Calculated properties

According to EAM (force field), Ag2CuAl in P4/mmm has an arithmetic mean of the Voigt and Reuss shear moduli of 40.54 GPa, a VRH Young's modulus of 109.6 GPa, an elastic modulus C11 of 155.3 GPa, an elastic modulus C12 of 105.7 GPa, an elastic modulus C13 of 106.5 GPa and an elastic modulus C33 of 156.6 GPa.